trigonal intermetallic Ni$_{2}$AgIn (P$\bar{3}$m1, No. 164) by GGA-PBEsol (remark: without LO-TO splitting) -> highest-frequency Γ mode without LO–TO splitting 282 cm^-1
hexagonal intermetallic Co$_{3}$Ag (P$\bar{6}$m2, No. 187) by EAM (force field) (remark: without LO-TO splitting) -> highest-frequency Γ mode without LO–TO splitting 296 cm^-1
Ag2Cu3F8 (C2/m) by GGA-PBEsol (remark: without LO-TO splitting) -> highest-frequency Γ mode without LO–TO splitting 473 cm^-1
rhombohedral Y$_{2}$GeCl$_{2}$ (R$\bar{3}$m, No. 166) by vdW-DF2 (remark: without LO-TO splitting) -> highest-frequency Γ mode without LO–TO splitting 231 cm^-1
monoclinic InGa$_{5}$Se$_{5}$S (Cm, No. 8) by PET-MAD-S 1.6+D3(BJ) (machine-learned potential) (remark: without LO-TO splitting) -> highest-frequency Γ mode without LO–TO splitting 331 cm^-1
trigonal TaCrGaC (tantalum chromium gallium carbide) (P$\bar{3}$m1, No. 164) by GGA-PBEsol (remark: without LO-TO splitting) -> highest-frequency Γ mode without LO–TO splitting 712 cm^-1
rhombohedral intermetallic Au$_{6}$CuSn$_{12}$ (R$\bar{3}$, No. 148) by SevenNet-l3i5 (machine-learned potential) (remark: without LO-TO splitting) -> highest-frequency Γ mode without LO–TO splitting 152 cm^-1
rhombohedral BaBi$_{2}$O$_{4}$ (barium bismuth oxide) (R$\bar{3}$m, No. 166) by rVV10 (remark: without LO-TO splitting) -> highest-frequency Γ mode without LO–TO splitting 633 cm^-1